Calculated properties

crystal & symmetry & system & method & remark & result \\
\hline
magnesium thioaluminate (MgAl$_{2}$S$_{4}$) & R$\bar{3}$m & at 300 kelvin & r²SCAN+rVV10 & - & median free path (heat carriers) 59 nm; median speed (heat carriers) 3.2 km/s; median lifetime (heat carriers) 14 ps \\
ordered YSb$_{0.2}$P$_{0.8}$ & R$\bar{3}$m & - & PBEsol with spin–orbit coupling & - & plasma energy 2.5 eV; root mean square Fermi speed 0.57 ×10⁶ m/s; states of both spins at Fermi level 0.17 per eV per atom; electron phonon coupling lambda 0.17; transport electron phonon coupling 0.19; phonon energy below which half of the transport coupling lies 18 meV \\
B$_{6}$O$_{18}$RhSr$_{6}$Y & R$\bar{3}$ & at 300 kelvin & DFT-r2SCAN & - & cubic forces at classical thermal displacements percent of harmonic 13; four phonon percent of heat carrying phonons scattering 10; tunnelling percent of conductivity 18 \\
AlCuSSe & Cc & conduction electrons & r²SCAN with spin–orbit coupling & - & highest power factor over relaxation time (with a coefficient of at least 100 microvolt per K, 300 K) 1.8 ×10¹⁰ W/(m K² s); highest power factor over relaxation time (with a coefficient of at least 100 microvolt per K, 600 K) 21 ×10¹⁰ W/(m K² s) \\
GaMg$_{2}$N$_{4}$Sb & Pmn2$_{1}$ & - & DFT-r2SCAN & - & electron Frohlich coupling 0.482; electron polaron binding 41 meV; electron polaron mass 0.22 m_e; hole Frohlich coupling 1.62; hole polaron binding 141 meV; hole polaron mass 2.8 m_e \\
O$_{11}$Sr$_{4}$V$_{4}$ & Pm & - & r²SCAN+U and HSE06 & signs depend on the cell's orientation & piezoelectric stress coefficient (e11) -1.10 C/m²; piezoelectric stress coefficient (e12) -0.17 C/m²; piezoelectric stress coefficient (e13) -0.15 C/m²; piezoelectric stress coefficient (e15) -0.25 C/m²; piezoelectric stress coefficient (e24) 0.38 C/m²; piezoelectric stress coefficient (e26) -0.09 C/m² \\
F$_{6}$ScY & Fm$\bar{3}$m & conduction electrons & r²SCAN with spin–orbit coupling & - & Seebeck coefficient at 300 K (doping 1e+18 per cm³) -765 μV/K; Seebeck coefficient at 300 K (doping 1e+19 per cm³) -567 μV/K; Seebeck coefficient at 300 K (doping 1e+20 per cm³) -370 μV/K; Seebeck coefficient at 300 K (doping 1e+21 per cm³) -178 μV/K \\
Na$_{6}$O$_{5}$Pb & I4mm & - & DFT-r2SCAN & - & rms displacement at 298 K (Na, c) 0.114 Å; rms displacement at 298 K (Na, perpendicular to c) 0.109 Å; rms displacement at 298 K (Pb, c) 0.077 Å; rms displacement at 298 K (Pb, perpendicular to c) 0.069 Å; rms displacement at 298 K (O, c) 0.104 Å; rms displacement at 298 K (O, perpendicular to c) 0.099 Å \\
BaCoO$_{6}$Se$_{2}$ & Pnma & - & r²SCAN+U & - & net moment 0.00 μB per atom \\
Zn4SiS6 & Cc & - & DFT-r2SCAN & signs depend on the cell's orientation & piezoelectric strain coefficient (d11) -1.5 pC/N; piezoelectric strain coefficient (d12) 0.1 pC/N; piezoelectric strain coefficient (d13) 1.0 pC/N; piezoelectric strain coefficient (d15) -1.5 pC/N; piezoelectric strain coefficient (d24) -2.3 pC/N; piezoelectric strain coefficient (d26) 2.7 pC/N \\
ordered BeSn$_{0.5}$Ge$_{0.5}$P$_{2}$ & I$\bar{4}$ & - & DFT-r2SCAN & - & rms displacement at 298 K (Be, c) 0.089 Å; rms displacement at 298 K (Be, perpendicular to c) 0.089 Å; rms displacement at 298 K (Sn, c) 0.079 Å; rms displacement at 298 K (Sn, perpendicular to c) 0.077 Å; rms displacement at 298 K (Ge, c) 0.076 Å; rms displacement at 298 K (Ge, perpendicular to c) 0.076 Å \\
Cs$_{3}$Na$_{2}$P$_{3}$Sn & Cmce & at 300 kelvin & r²SCAN+rVV10 & - & frequency below which heat is carried in 100 nm grains (50%) 30 cm-1; frequency below which heat is carried in 100 nm grains (90%) 137 cm-1 \\
VAs2O7 & P21 & - & r²SCAN+U and HSE06 & - & largest shear thickness coupling k2 3.6 %; largest clamped film e31f 0.36 C/m²; largest harvesting figure 1.2 GPa \\
Bi$_{2}$NbRh$_{2}$Y & Pmn2$_{1}$ & at 600 kelvin & DFT-r2SCAN & - & frequency below which heat is carried (50%) 44 cm-1; frequency below which heat is carried (90%) 85 cm-1 \\
BaS$_{4}$Tm$_{2}$ & Pnma & - & r²SCAN and r²SCAN+rVV10 & - & highest polar longitudinal frequency 337 cm-1 \\
CuHg2BSe4 & I-4 & - & DFT-r2SCAN & - & rms displacement at 298 K (Se, c) 0.114 Å; rms displacement at 298 K (Se, perpendicular to c) 0.104 Å \\
RuGa3 & P42/mnm & holes & r²SCAN with spin–orbit coupling & The undoped crystal's own electrons and holes change the coefficient by 10 μV/K or more up to 10¹⁸ per cm³ at 600 K and up to 10¹⁹ at 900 K, and the second set's often at heavier doping and lower temperature too. Those values hang on the gap, and on giving electrons and holes the same relaxation time. HSE06 gives these bands a gap of 0.80 eV & highest power factor over relaxation time (with a coefficient of at least 100 microvolt per K, 600 K) 26 ×10¹⁰ W/(m K² s) \\
BiO2 & Pmc21 & - & DFT-r2SCAN & signs depend on the cell's orientation & piezoelectric stress coefficient (e15) -0.12 C/m²; piezoelectric stress coefficient (e24) 0.17 C/m²; piezoelectric stress coefficient (e31) -0.29 C/m²; piezoelectric stress coefficient (e32) 0.17 C/m²; piezoelectric stress coefficient (e33) -0.29 C/m² \\
Ca2ScTaO6 & P21/c & electrons & r²SCAN with spin–orbit coupling & - & Seebeck coefficient at 600 K (doping 1e+18 per cm³) -660 μV/K; Seebeck coefficient at 600 K (doping 1e+19 per cm³) -464 μV/K; Seebeck coefficient at 600 K (doping 1e+20 per cm³) -282 μV/K; Seebeck coefficient at 600 K (doping 1e+21 per cm³) -142 μV/K \\
In$_{2}$Sr & P6$_{3}$/mmc & conduction electrons & r²SCAN with spin–orbit coupling & The undoped crystal's own electrons and holes change the coefficient by 10 μV/K or more up to 10²⁰ per cm³ at 300 K, up to 10²¹ at 600 K and up to 10²¹ at 900 K, and the second set's often at heavier doping and lower temperature too. Those values hang on the overlap, and on giving electrons and holes the same relaxation time. r2SCAN can close a real gap. HSE06 gives these bands no gap & Seebeck coefficient at 600 K (doping 1e+18 per cm³) -45 μV/K; Seebeck coefficient at 600 K (doping 1e+19 per cm³) -45 μV/K; Seebeck coefficient at 600 K (doping 1e+20 per cm³) -52 μV/K; Seebeck coefficient at 600 K (doping 1e+21 per cm³) -60 μV/K \\
hexagonal antiperovskite Ba$_{3}$NSb & - & p-type carriers & HSE06 with spin–orbit coupling & - & highest power factor over relaxation time (300 K) 3.5 ×10¹⁰ W/(m K² s); highest power factor over relaxation time (600 K) 13 ×10¹⁰ W/(m K² s); highest power factor over relaxation time (900 K) 23 ×10¹⁰ W/(m K² s) \\
Ga2CrSbO8 & Cmmm & at 300 K & r²SCAN+U & - & lattice thermal conductivity within one 100 nm grain (a) 9.7 W/(m K); lattice thermal conductivity within one 100 nm grain (b) 5.9 W/(m K); lattice thermal conductivity within one 100 nm grain (c) 10 W/(m K) \\
Sr(BF4)(PF6) & P-62m & - & DFT-r2SCAN & - & mean electronic permittivity 1.87 \\
Mg4GeSi & P4/mmm & - & DFT-r2SCAN & - & strongest infrared line 248 cm-1; strongest infrared line's intensity 1364 km/mol; total infrared intensity 3380 km/mol; highest polar longitudinal frequency 333 cm-1 \\
silver metaborate (AgBO$_{2}$) & I$\bar{4}$2d & p-type carriers & HSE06 with spin–orbit coupling & - & Seebeck coefficient at 300 K (doping 1e+18 per cm³) 706 μV/K; Seebeck coefficient at 300 K (doping 1e+19 per cm³) 509 μV/K; Seebeck coefficient at 300 K (doping 1e+20 per cm³) 316 μV/K; Seebeck coefficient at 300 K (doping 1e+21 per cm³) 162 μV/K \\
BiN2F5 & Immm & - & r²SCAN and r²SCAN+rVV10 & - & static permittivity 4.6 \\
CaGeSe$_{2}$ & Pm & - & r²SCAN+rVV10 and r²SCAN & signs depend on the cell's orientation & piezoelectric stress coefficient (e31) 0.22 C/m²; piezoelectric stress coefficient (e32) 0.39 C/m²; piezoelectric stress coefficient (e33) 0.27 C/m²; piezoelectric stress coefficient (e35) 0.03 C/m² \\
perovskite strontium cerium oxide & - & at 300 kelvin & DFT-r2SCAN & - & lattice thermal conductivity (a) 2.2 W/(m K); lattice thermal conductivity (b) 2.4 W/(m K); lattice thermal conductivity (c) 2.4 W/(m K) \\
1T-platinum(IV) sulfide & P$\bar{3}$m1 & conduction electrons & HSE06 with spin–orbit coupling & - & highest power factor over relaxation time (with a coefficient of at least 100 microvolt per K, 300 K) 49 ×10¹⁰ W/(m K² s) \\
Ho$_{2}$O$_{14}$S$_{2}$Te$_{2}$Zn & P$\bar{1}$ & - & DFT-r2SCAN & - & rms displacement at 298 K (Ho, a) 0.080 Å; rms displacement at 298 K (Ho, b) 0.077 Å; rms displacement at 298 K (Ho, c) 0.078 Å; rms displacement at 298 K (Zn, a) 0.084 Å; rms displacement at 298 K (Zn, b) 0.098 Å; rms displacement at 298 K (Zn, c) 0.088 Å \\
anti-ReO3 cuprous nitride & - & conduction electrons & r²SCAN with spin–orbit coupling & The undoped crystal's own electrons and holes change the coefficient by 10 μV/K or more up to 10¹⁸ per cm³ at 300 K, up to 10¹⁹ at 600 K and up to 10²⁰ at 900 K, and the second set's often at heavier doping and lower temperature too. Those values hang on the gap, and on giving electrons and holes the same relaxation time. r2SCAN usually makes a gap too narrow. HSE06 gives these bands a gap of 0.76 eV & Seebeck coefficient at 300 K (doping 1e+18 per cm³) -373 μV/K; Seebeck coefficient at 300 K (doping 1e+19 per cm³) -260 μV/K; Seebeck coefficient at 300 K (doping 1e+20 per cm³) -97 μV/K; Seebeck coefficient at 300 K (doping 1e+21 per cm³) -24 μV/K \\
AlB$_{3}$Ba$_{3}$O$_{9}$ & R$\bar{3}$ & at 300 kelvin & DFT-r2SCAN & - & lattice thermal conductivity 3.2 W/(m K); isotopically pure lattice thermal conductivity 3.2 W/(m K); lattice thermal conductivity in 100 nm grains 2.2 W/(m K); lattice thermal diffusivity 1.5 mm²/s; isochoric heat capacity 2.16 MJ/(m³ K); heat capacity weighted anharmonic linewidth percent of frequency 1.9 \\